- monoclinic zirconia, carbon-chlorine pair (C_O–Cl_O), charge 0, spin 1/2, on the O site with 4 Zr at a mean 2.21 Å and the O site with 3 Zr at a mean 2.09 Å, about C1 symmetry, nucleus: Zr with 6 O at 2.07 to 2.36 Å and 1 C at 2.21 Å, 2.21 Å from the atom with the most spin: DD-PBE0 on HSE06 geometries (remark: this charge is never the stable one; the isotropic part is numerically unsure by about 3 MHz; the isotropic part lacks core polarization) isotropic ⁹¹Zr HFCC -108 MHz
- interstitial O near the interface of SiO2 on Si0.75Ge0.25(001) strained to Si, 1.2 Å into the Si0.75Ge0.25 from interface 2, bonded to 2 Si at charge 0: hybrid DFT (HSE06) (remark: one site in one model) spin-only total magnetic moment of the supercell, charge state 0 0.00 μ_B, nearest-neighbor distance of the O atom, to Si, charge state 0 1.596 Å, intrinsic atomic orbital charge, O atom, q = 0 -0.92 e
- volume diffusion of Ir in fcc Rh: DFT (PBEsol) (remark: the same calculation in r2SCAN missed its lab check) migration energy of the substitutional iridium–rhodium vacancy complex 2.42 eV
- diamond cubic silicon in Fd-3m, ruthenium at an interstitial site (Ru_i), total magnetic moment 1 μB for q = +1 and 2 μB for q = 0: hybrid DFT (HSE06) (remark: from an extrapolated curve; such barriers missed their lab check, and real ones can be far lower) classical hole-capture energy barrier from the crossing of the configuration-coordinate curves, initial charge 0 0.06 eV
- a single S adatom on bare CoSi2(111), ending in a Si-Co-Si trilayer: r²SCAN+rVV10 (remark: not checked against measurements) adatom adsorption energy E_ads (gas-phase atom as zero, negative if bound) -4.457 eV
- rutile SnO2 in P42/mnm, Y on Sn's site, charge +1, spin 1, about C2v symmetry, nucleus: Sn with 6 O at 2.06 to 2.07 Å, 3.7 Å from the atom with the most spin, mean of 2 alike: DD-PBE0 on HSE06 geometries (remark: the isotropic part lacks core polarization) isotropic component of the tin-119 hyperfine tensor 6.23 MHz, anisotropic ¹¹⁹Sn hyperfine coupling constant b (A∥ = a + 2b) -0.24 MHz
- α-cristobalite SiO2(101) with 4.9 single silanols per nm², band of the O-H stretch of weakly hydrogen-bonded OH bonded to Ru and Si (one mode per cell) at the reacting site after the step Ru(chd)(CO)3 → Ru(chd)(CO)2* + CO (chd = 1,3-cyclohexadiene), 1.6 nm² cell: r²SCAN+rVV10 (remark: the product may have lower forms) mean length of the bonds involved in the stretch 0.970 Å, Cartesian harmonic force constant k coupling the two atoms along their bond 46.3 eV/Å², H···O H-bond distance 2.39 Å
- Si2H6(ads) → 2 SiH3(ads) on NiSi2(111) (Si-terminated) with a preadsorbed Ni coverage of 15.6 nm⁻², A = 1.15 nm²: harmonic transition-state theory on RPBE//rev-vdW-DF2 (remark: the surface itself rearranges) log10 of the reverse rate constant in s⁻¹ at 300 °C, per site at unit coverages 1.8, reactive sticking coefficient at 300 °C (log10) 0.0
- a-In–Ga–Zn–O with cation ratio In:Ga:Zn = 2:1:3, O atom (bonded to 1 In and 3 Zn; 3.31 Å from the defect) at interstitial H (charge +1; as a hydroxyl; nearest metals Ga at 2.4 Å, In at 2.5 Å, Zn at 2.6 Å, Zn at 2.7 Å and In at 3.2 Å): HSE06 on r²SCAN geometries (remark: such values missed their lab check; a learned potential made the glass; includes a lasting rearrangement of the glass) ¹⁷O quadrupolar coupling constant C_Q -2.05 MHz
- an extra Mo atom in amorphous Na2Si2O5, charge +3, mean over cells' lowest sites: DFT (r2SCAN) (remark: a learned potential made the glass) Mo Bader charge 1.93 e, total magnetization 3 μ_B
- triclinic ordered GeSe0.75S0.25 in P-1, tungsten at an interstitial site (W_i), ordered phase of the alloy: r²SCAN+rVV10 with HSE06 band edges (remark: a lower state may be missing; spin-orbit coupling matters here, and is left out; less sure for a partly filled d or f shell) (0/2-) CTL above the VBM 1.01 eV, (0/2-) CTL below the CBM 0.45 eV
- Si2N2O in non-crystalline form, reaction Si-O + H2S → Si-SH + H-O of one molecule with one Si-O bond, transition structure for one 1.64 Å bond taken as typical, between an attacked Si with 1 O and 3 N nearest neighbours and a leaving O with 2 Si at 114° to the bond: r²SCAN+rVV10 (remark: a learned potential made the glass; the highest of 2 saddles; the attacked bond doesn't fully break) imaginary vibrational frequency with the remaining glass atoms frozen 329 cm-1, distance between the attacked Si and the leaving O 1.89 Å, separation between the Si under attack and the incoming molecule's S 2.37 Å, d(S_molecule–H_transferred) 1.82 Å, interatomic distance between the departing O and the migrating H 1.08 Å